Q: What does r2SCAN+rVV10 give for a C atom (in CH5InN; bonded to 3 H and In) of the adsorbed product of the step O-InMe2* + NH3 → O-InMe(NH2)* + CH4 (earlier: InMe3 binds at O-H and loses Me as CH4) on silanol-terminated SiO₂ (α-cristobalite, (101) face) with 4.9 single ≡Si–OH sites per nm² (coverage 0.61 per nm²) (remark: the product may have lower forms)?
A: The internuclear distance of the carbon-hydrogen bond is 1.09 Å, the internuclear distance of the carbon-indium bond is 2.13 Å and the height above the topmost non-hydrogen atom of the adsorbate-free surface is 2.4 Å.